First-principles data

Crystal	System	Functional	Remark	log10(k<sub>forward</sub> [s⁻¹]), ZPE included, at 125 °C	log10(k<sub>forward</sub> [s⁻¹]), ZPE included, at 400 °C
Si₂Ge≡Si• centre near the interface of SiO<sub>2</sub> on Si<sub>0.5</sub>Ge<sub>0.5</sub>(001) pseudomorphically strained to Si	0.8 Å into the Si0.5Ge0.5 from interface 2, total charge 0, reaction: Si• + H2 → Si-H + H	HISS + transition-state theory with a kT/h prefactor	one path at one site in one model; the released atom ends up bonded, not free; the same calculation in HSE06 missed its lab check	-0.1	5.5